DFT results

At the WC level, tetragonal Ca4ZnCdSi2 [P4/mmm, No. 123] shows a theoretical E_g of 0.00 eV.

According to HSE06, orthorhombic Mg2InBi [Pmmn, No. 59] has a theoretical E_g of 0.00 eV.

At the HSE06 level, AgCu [R-3m] shows a theoretical E_g of 0.00 eV.

According to vdW-DF3-opt2, cubic TiRhP [F-43m, No. 216] has a theoretical E_g of 0.85 eV.

According to HSE06, a hexagonal LaPd2Ga(11-20) slab [P63/mmc, No. 194] (11.0 Å thick layer) has a theoretical E_g of 0.00 eV.

At the r²SCAN level, a monoclinic Hf2Ta3(001) slab [C2/m, No. 12] (14.5 Å thick layer) shows a theoretical E_g of 0.00 eV.

According to HSE12s, an orthorhombic Zr2Co2Al(100) slab [Immm, No. 71] (8.0 Å thick layer) has a theoretical E_g of 0.00 eV.

According to HSE06, a monoclinic Bi3PS3(010) slab [P21/m, No. 11] (10.2 Å thick layer) has a theoretical E_g of 0.44 eV.

According to HSE06, a tetragonal SrCuGa2Al(100) slab [I-4m2, No. 119] (10.5 Å thick layer) has a theoretical E_g of 0.00 eV.

According to PBEsol+DMFT, tetragonal Y2TiIrSi2 [P-4m2, No. 115] has a theoretical E_g of 0.00 eV.

At the PBEsol+DMFT level, a (11-20)-cut slab of Mn3N (thickness ≈ 8 Å) shows a theoretical E_g of 0.00 eV.

According to HSE06, monoclinic Sr3Cu4Al2 [C2/m, No. 12] has a theoretical E_g of 0.00 eV.